First-principles data

Within LDA, CsAgTe (P-6m2) is found to have an electron effective mass of 0.07 mₑ. MgSrO₄ (#5) was studied in PBEsol+D3(BJ), where its electron effective mass equals 1.32 mₑ. Mg₂GeS₄ (#227) was studied in TASK, where its electron effective mass equals 0.22 mₑ. Within r2SCAN, Ga₂B₆N₅P₃ (#156) is found to have an electron effective mass of 0.38 mₑ. Within PBEsol, LiZnBO3 (P-1) is found to have an electron effective mass of 0.53 mₑ. Within PBEsol, TlLiNa₂I₄ (#65) is found to have an electron effective mass of 0.37 mₑ. Within PBEsol, MgRb₂SiSe₄ (#121) (remark: doubtful) is found to have an electron effective mass of 0.23 mₑ. Within r2SCAN, ZrAg₃KSe₄ (#215) is found to have an electron effective mass of 0.30 mₑ.